DFT results

Crystal & Symmetry & Case & Theory & Remark & E_vac − E_VBM [eV] \\
\hline
alpha-quartz BeF₂ & P3₁21, trigonal & (0001) face, film 5.2 angstroms in thickness & HSE06@PBE & - & 11.45 \\
Sn₃Ge₅S₃Se₅ & Pm, monoclinic & two-dimensional structure, 1L & rev-vdW-DF2 & doubtful & 4.87 \\
InI & - & (001)-oriented film, ~12 Å thick, outermost In replaced by Tl & r2SCAN meta-GGA & - & 5.07 \\
YSc₄N₅ & C2/m, monoclinic & (100) face, film 14.1 angstroms in thickness & DFT (PBE) & - & 3.81 \\
KSbO₃ & R-3, rhombohedral & (11-20) face, film 5.4 angstroms in thickness & DFT (PBEsol) & - & 6.20 \\
YScN2 & P4/mmm & (110) surface, 11.8 Å film & DFT (PBE) & - & 3.21 \\
BaHfS₃ & P3m1, trigonal & (11-20) face, film 6.7 angstroms in thickness & DFT (PBEsol) & - & 5.42 \\
PtS₂ & P-3m1, trigonal & two-dimensional structure, 3-layer slab & r2SCAN meta-GGA & - & 5.61 \\
AlGaN₂ & P3m1, trigonal & (11-20) face, film 6.3 angstroms in thickness & PBE0@PBE & - & 7.16 \\
α-WO₃ & P4/ncc, tetragonal & (100) face, film 10.5 angstroms in thickness & DFT (PBEsol) & - & 8.60 \\
W₂MoS₃Se₃ & Cm, monoclinic & two-dimensional structure, 2-layer slab & PBE0@PBE & doubtful & 5.93 \\
SnSiO₄ & Cmmm, orthorhombic & (010) face, film 6.4 angstroms in thickness & rev-vdW-DF2 & - & 7.72 \\